r2SCAN+rVV10 shifted to the HSE06 gap predicts that HfKH2Cl8 in P-1, No. 2 has a refractive index at 589 nm (at 17° from c) of 1.70, a refractive index at 589 nm (at 21° from b) of 1.80 and a refractive index at 589 nm (at 31° from a) of 2.68.
r2SCAN shifted to the HSE06 gap predicts that PbLi2TeO6 in Pnn2, No. 34 has a refractive index at 589 nm (along a) of 1.98, a refractive index at 589 nm (along b) of 2.07 and a refractive index at 589 nm (along c) of 2.03.
r2SCAN shifted to the HSE06 gap with spin–orbit coupling predicts that BiCa2F in P21/c, No. 14 has a refractive index at 589 nm (along b) of 3.40, a refractive index at 589 nm (at 9° from c) of 3.51 and a refractive index at 589 nm (nearly perpendicular to the bc plane) of 3.81.
r2SCAN+U shifted to the HSE06 gap predicts that Li4CrRhO6 in P1 has a refractive index at 589 nm (nearly perpendicular to the ab plane) of 2.48, a refractive index at 589 nm (at 38° from b) of 3.47 and a refractive index at 589 nm (at 12° from a) of 3.21.